First-principles data

[transition-state theory on optB88-vdW//r2SCAN+rVV10] amorphous SiO2 with 4.1 OH per nm², reaction O-H* + Hf(NMe2)4 → O-Hf(NMe2)3* + HNMe2 (Hf(NMe2)4 = tetrakis(dimethylamido)hafnium) at a full inhibitor layer of butyltrihydroxysilane (bound by Si(nBu)(OH)3 + H* → SiC4H11O2* + H2O; 2.8 per nm²), less one molecule per cell,, 1.45 nm² cell, gas at 10 Pa (remark: not checked against measurements; from a constrained structure, not a true saddle; one patch of a glass that a learned potential made; the slab has a lower form; with estimated vibrations): log10(net TOF / s⁻¹) at 150 °C, without competing reactions = 4.1, log10(net TOF / s⁻¹) at 250 °C, without competing reactions = 4.1, log10(net TOF / s⁻¹) at 350 °C, without competing reactions = 4.0